According to r2SCAN+rVV10 on rescaled r2SCAN geometries, F trapped at a vacancy of Si in MoSi2 (I4/mmm) (remark: not checked against measurements) has a log10 of the vacancies per host atom needed to trap half of the F (100 °C) of -58.4, a log10 of the vacancies per host atom needed to trap half of the F (400 °C) of -32.5 and a log10 of the vacancies per host atom needed to trap half of the F (800 °C) of -20.4.